Calculated properties

Within SCAN+rVV10, a (001)-oriented surface of lutetium titanium oxide (Lu2TiO5) [Cmcm] (10.3 Å film) is found to have a CBM depth below vacuum of 1.34 eV.

Be substituting for C in C [Fd-3m] (1 in 54) was studied in mBJ (remark: doubtful), where its reflectance at 589 nm equals 19.43 %, its real part of the complex refractive index at 589 nm equals 2.357, its extinction coefficient k at 589 nm equals 0.657, its real part of the complex refractive index at 193 nm equals 2.652 and its extinction coefficient k at 193 nm equals 0.139.

A neutral native S interstitial in TaW3S2Se6 [P-6m2] (48-atom cell, from the pure elements) was studied in rVV10, where its defect formation energy equals 1.63 eV.

The (100) surface of La3B2N4 [Immm] (3.6 Å film) was studied in r²SCAN+SOC, where its density of states N(E) averaged over approximately EF ± 0.2 eV equals 0.427 states/eV per atom.

Within DFT (PBEsol), Ca2RhAgN [P4/mmm] is found to have a bulk modulus K of 83 GPa.

Within DFT (PBEsol), a neutral C interstitial in MgZr3Pd12 [P4/mmm] (32-atom cell, from the pure elements) is found to have a defect formation energy of 2.49 eV.

The (110) surface of SmRh [Pm-3m] (4.8 Å film) was studied in PET-OMat-S (machine-learned potential), where its surface formation energy equals 0.92 J/m².

Within DFT (r2SCAN), intermetallic TiNi2Ga(110) [P4/mmm] (4.3 Å film) is found to have a nearest-neighbor distance averaged over all atoms of 2.424 Å, a film thickness (nucleus to nucleus) of 2.609 Å and a smallest interatomic separation of 2.392 Å.

Within DFT-LDA, a (001)-oriented surface of hafnium titanium oxide (Hf2TiO6) [P42/mnm] (4.7 Å film) is found to have an ionization potential (IP) of 4.58 eV.

rubidium indium bismuth hydride (RbInBiH) [P3m1] was studied in hybrid DFT (HSE06), where its a-axis lattice constant equals 4.733 Å, its c lattice constant equals 6.531 Å, its density equals 5.377 g cm⁻³, its nearest-neighbor distance averaged over all atoms equals 2.367 Å and its average distance from In to the nearest atom equals 1.832 Å.

intermetallic MgTi2Nb(110) [P4/mmm] (11.7 Å film) was studied in DFT-LDA (remark: doubtful: it includes the strain energy of another functional's geometry), where its surface formation energy equals 1.84 J/m².

Within hybrid DFT (HSE06), the (11-20) surface of CoNi3 [R-3m] (6.1 Å film) is found to have a density of states N(E) averaged over approximately EF ± 0.2 eV of 0.183 states/eV per atom, a spin polarization ratio near the Fermi energy of -1.05 % and a maximum atom-resolved spin moment of 2.232 Bohr magnetons.

A thin film exposing the (010) face of nickel gallium phosphide (Ni2GaP) (about 8 Å thick (on the ordered crystal's own axes), with As for the outermost P) was studied in OFR2, where its density of states N(E) averaged over approximately EF ± 0.2 eV equals 0.511 states/eV per atom.

Within rVV10, Nb substituting for Hf in HfZr2SnSe8 [P-3m1] (1 in 4) (remark: doubtful) is found to have a substitution energy of 1.89 eV.

intermetallic Ta2VW3 [P4/mmm] was studied in PET-OMat-S (machine-learned potential), where its E_form equals -0.06 eV atom⁻¹.

Within hybrid DFT (HSE06), AlGeO3(10-10) [P-31m] (16.8 Å film) is found to have a nearest-neighbor distance averaged over all atoms of 1.795 Å, a film thickness (nucleus to nucleus) of 15.50 Å and a smallest interatomic separation of 1.768 Å.